Calculated properties

3C-silicon carbide(110) in F-43m, No. 216 (13.9 Å film, hydrogen-capped) was studied in revPBE, where its theoretical band gap equals 1.73 eV. In experiments on bulk SiC (3C, zincblende, F-43m), the band gap is 2.4 eV (298 K).

C3NNb2Ti2 in I4/mmm, No. 139 was studied in MACE-MPA-0 (machine-learned potential), where its energy of formation equals -0.94 eV per atom.

Within GGA-PBEsol, CrB-type strontium monosilicide in Cmcm, No. 63 is found to have a theoretical band gap of 0.00 eV.

A nanosheet of SbScSe2Te in R3m, No. 160 (3 layers) was studied in PBE+D3(BJ), where its cleavage energy equals 0.52 J/m².

AgSe(110) in F-43m, No. 216 (10.3 Å film) was studied in PET-MAD-S 1.6 (machine-learned potential), where its surface energy equals 0.33 J/m².

Within GGA-PBEsol, AgAlTe2 in I-42d is found to have a shear modulus (Hill average) of 17.58 GPa, a Young's modulus (Hill average) of 47.21 GPa, an elastic constant C11 of 66.19 GPa, an elastic constant C12 of 42.24 GPa, an elastic constant C13 of 42.94 GPa and an elastic constant C33 of 62.65 GPa.

Within r²SCAN, ordered Cd0.25Hg0.25Zn0.5S(11-20) in P3m1, No. 156 (9.8 Å film) (remark: doubtful: it includes the strain energy of another functional's geometry) is found to have a surface energy of 0.32 J/m².

ordered SrAl0.75Ga0.25Ge in P-6m2, No. 187 was studied in GGA-PBEsol (remark: doubtful: the cell and its end members may not have kept one structure), where its energy of mixing from SrAlGe and SrGaGe in the P-6m2 structure equals 0.704 meV/atom.